Compound	Symmetry	System	Method	Remark	Result
Cs₂In₃	No. 139	n-type conduction	r2SCAN+SOC	The undoped crystal's own electrons and holes change the coefficient by 10 μV/K or more up to 10¹⁹ per cm³ at 300 K, up to 10¹⁹ at 600 K and up to 10²⁰ at 900 K, and the second set's often at heavier doping and lower temperature too. Those values hang on the gap, and on giving electrons and holes the same relaxation time. r2SCAN can close a real gap. HSE06 gives these bands a gap of 0.16 eV	Seebeck coefficient at 600 K (doping 1e+18 per cm³) -78 μV/K; Seebeck coefficient at 600 K (doping 1e+19 per cm³) -83 μV/K; Seebeck coefficient at 600 K (doping 1e+20 per cm³) -77 μV/K
LaYZn2As2O2	P4mm	electrons	r2SCAN+SOC	-	Seebeck coefficient at 600 K (doping 1e+18 per cm³) -461 μV/K; Seebeck coefficient at 600 K (doping 1e+19 per cm³) -269 μV/K; Seebeck coefficient at 600 K (doping 1e+20 per cm³) -119 μV/K; Seebeck coefficient at 600 K (doping 1e+21 per cm³) -70 μV/K
La₃BiTe₃	No. 148	n-type conduction	HSE06+SOC	-	Seebeck coefficient at 600 K (doping 1e+18 per cm³) -387 μV/K; Seebeck coefficient at 600 K (doping 1e+19 per cm³) -346 μV/K; Seebeck coefficient at 600 K (doping 1e+20 per cm³) -172 μV/K; Seebeck coefficient at 600 K (doping 1e+21 per cm³) -61 μV/K
AgTaF₆	No. 148	n-type conduction	r2SCAN+SOC	The electrons are so heavy that they may hop rather than move in bands, which the calculation assumes	Seebeck coefficient at 600 K (doping 1e+18 per cm³) -823 μV/K; Seebeck coefficient at 600 K (doping 1e+19 per cm³) -624 μV/K; Seebeck coefficient at 600 K (doping 1e+20 per cm³) -426 μV/K; Seebeck coefficient at 600 K (doping 1e+21 per cm³) -227 μV/K
KV₃O₈	No. 11	n-type conduction	HSE06+SOC	-	Seebeck coefficient at 600 K (doping 1e+18 per cm³) -706 μV/K; Seebeck coefficient at 600 K (doping 1e+19 per cm³) -507 μV/K; Seebeck coefficient at 600 K (doping 1e+20 per cm³) -309 μV/K; Seebeck coefficient at 600 K (doping 1e+21 per cm³) -113 μV/K
ScSb₃S₆	No. 11	mobile holes (h⁺)	HSE06+SOC	-	Seebeck coefficient at 600 K (doping 1e+18 per cm³) 603 μV/K; Seebeck coefficient at 600 K (doping 1e+19 per cm³) 405 μV/K; Seebeck coefficient at 600 K (doping 1e+20 per cm³) 210 μV/K; Seebeck coefficient at 600 K (doping 1e+21 per cm³) 36 μV/K
Rb2PtF6	P-3m1	electrons	r2SCAN+SOC	The electrons are so heavy that they may hop rather than move in bands, which the calculation assumes	Seebeck coefficient at 600 K (doping 1e+18 per cm³) -829 μV/K; Seebeck coefficient at 600 K (doping 1e+19 per cm³) -630 μV/K; Seebeck coefficient at 600 K (doping 1e+20 per cm³) -432 μV/K; Seebeck coefficient at 600 K (doping 1e+21 per cm³) -231 μV/K
Sr₂Zn₃(PO₄)₂(TeO₃)₂	No. 14	n-type conduction	r2SCAN+SOC	-	Seebeck coefficient at 600 K (doping 1e+18 per cm³) -639 μV/K; Seebeck coefficient at 600 K (doping 1e+19 per cm³) -441 μV/K; Seebeck coefficient at 600 K (doping 1e+20 per cm³) -247 μV/K; Seebeck coefficient at 600 K (doping 1e+21 per cm³) -85 μV/K